According to PBE, RhCoAl2 [P4/mmm] has a N(E) within ~0.2 eV of E_F of 0.339 states/eV per atom, a ⟨v_F⟩ of 3.714 10⁵ m/s, a spin polarization around the Fermi energy of 30.92 %, an isotropic shear modulus μ (Hill approximation) of 107.3 GPa, an aggregate Young's modulus Y (VRH) of 269.8 GPa and an elastic tensor component C11 of 296.8 GPa. According to LDA, a (100) slab of tetragonal KNi₂Se₂ [I4/mmm] (5.8 Å film) has a N(E) within ~0.2 eV of E_F of 1.198 states/eV per atom.